Simulation summary

OFR2 gives RhPtCuAl (Pmmm, no. 47) a DOS near EF (about ±0.2 eV) of 0.409 states/eV per atom and an average vF of 3.671 10⁵ m/s.
r²SCAN predicts that Sc3Rh3Ge2Si (P-62m, no. 189) has a DOS near EF (about ±0.2 eV) of 0.355 states/eV per atom.
rMS-RPBEl gives NbAuAl2 (P4/mmm, no. 123) (+2% biaxial strain in the (100) plane) a DOS near EF (about ±0.2 eV) of 0.347 states/eV per atom, an average vF of 4.857 10⁵ m/s, a strain energy per atom of 8.707 meV/atom and an average in-plane stress (σxx + σyy)/2 (tensile > 0) of 4.270 GPa.
WC predicts that MoAgNi2 (I-4m2, no. 119) (on the lattice of MoRuNi2) has a DOS near EF (about ±0.2 eV) of 1.066 states/eV per atom, an average vF of 2.268 10⁵ m/s and a maximum site-projected spin moment of 0.000 Bohr magnetons.
LDA predicts that AlB2-type titanium diboride has a DOS near EF (about ±0.2 eV) of 0.126 states/eV per atom.
PBEsol predicts that TiMoZn4 (P4/mmm, no. 123) has a DOS near EF (about ±0.2 eV) of 0.477 states/eV per atom, a Voigt–Reuss–Hill shear modulus of 49.25 GPa, an isotropic Young's modulus in the Voigt–Reuss–Hill (VRH) scheme of 131.7 GPa, a stiffness matrix element C11 of 228.6 GPa, a stiffness matrix element C12 of 62.23 GPa and a stiffness matrix element C13 of 121.0 GPa.
LDA predicts that Hf2RhAu3 (P4mm) (+0.5% uniaxial strain along [110]) has a DOS near EF (about ±0.2 eV) of 0.450 states/eV per atom, a strain energy per atom of 0.359 meV/atom and a σ_uniaxial (tensile > 0) of 1.413 GPa.
N12 gives PdZn3 (I4/mmm, no. 139) a DOS near EF (about ±0.2 eV) of 0.207 states/eV per atom and an average vF of 10.48 10⁵ m/s.